Calculated properties

Compound; Symmetry; Case; Method; Remark; Result
Cd₂PbGeP₄; No. 82; -; MS2; -; volume 24.8 Å³/atom
HoNiBi; F-43m; (110) surface, 4.5 Å film; DFT-r2SCAN; -; surface energy 0.81 J/m2
La3Ag4Sn2Ge2; C2/m; -; DFT-r2SCAN; -; theoretical band gap 0.00 eV
CaTeO₄; No. 13; -; r2SCAN+D3(BJ)-ATM; -; "theoretical widest gap near the Fermi level 2.743 eV; theoretical gap between filled and empty levels 2.743 eV"
Mn3Sn2S2; R-3m; neutral Sn vacancy (6-fold site), 28-atom cell; revM06; doubtful: the moment doesn't fit the electron count, so bands are partly filled on this k-mesh; "theoretical gap between filled and empty levels 0.000 eV; net spin moment of the cell 31.25 μB; largest spin moment on one atom 3.332 μB"
MgZn7S7Te; P1; neutral S vacancy (site 3 of 7), 32-atom cell, from the pure elements; DFT (LDA); doubtful: it includes the strain energy of another functional's geometry; formation energy 4.25 eV
NbSeI₃; No. 15; Se-site As (As_Se), 1 out of 8; HISS; -; "theoretical widest gap near the Fermi level 1.332 eV; theoretical gap between filled and empty levels 1.332 eV; net spin moment of the cell 1 μB; largest spin moment on one atom 0.430 μB"
InAl₂P₂As; No. 119; (1 0 0) slab, d_slab = 6.0 Å; DFT-HSE06; -; theoretical smallest direct gap 1.322 eV